{"formula": "Al3As2Sb", "sg": "I-4m2, No. 119", "case": "+1.5% uniaxial strain along [001], other dimensions held", "xc": "HSE06@PBE", "calculated smallest direct gap [eV]": 1.821}
{"formula": "TlInClBr", "sg": "P4mm", "case": "+1% uniaxial strain along [001]", "xc": "PBE", "lattice parameter a [Å]": 3.968, "lattice parameter c [Å]": 8.098, "ρ_calc [g/cm3]": 5.660, "nearest-neighbor distance averaged over all atoms [Å]": 3.262, "shortest Cl nearest-neighbour distance [Å]": 3.221, "longest Cl bond length in the first coordination shell [Å]": 4.054}
{"formula": "tetragonal PbTiO3", "sg": "P4mm, No. 99", "case": "-1% biaxial strain in the (110) plane", "xc": "GW (G0W0@PBE)", "calculated band gap [eV]": 3.5}
{"formula": "Ta2WTiSi4", "sg": "Pmm2", "xc": "PET-OMAD-S (machine-learned potential)", "remark": "without LO-TO splitting", "ω_max(Γ) [cm⁻¹]": 425}
{"formula": "TiSi", "sg": "Cmmm, No. 65", "case": "-0.8% uniaxial strain along [001]", "xc": "PBE", "average DOS within approximately ±0.2 eV of the Fermi level [states/eV per atom]": 0.603, "E_strained − E_unstrained [meV per atom]": 0.393, "uniaxial tensile stress (negative in compression) [GPa]": -1.322}
{"formula": "BiAlPAs", "sg": "P3m1, No. 156", "xc": "PBEsol", "average DOS within approximately ±0.2 eV of the Fermi level [states/eV per atom]": 0.152, "avg. Fermi velocity vF [10⁵ m/s]": 4.608}
{"formula": "Cs2SnPCl", "sg": "P-6m2, No. 187", "xc": "PBEsol", "formation energy [eV atom⁻¹]": -0.8}
{"formula": "NbCoPb", "sg": "F-43m, No. 216", "case": "+4.5% biaxial strain in the (110) plane, other dimensions held", "xc": "PBEsol", "remark": "without LO-TO splitting", "ω_max(Γ) [cm⁻¹]": 207}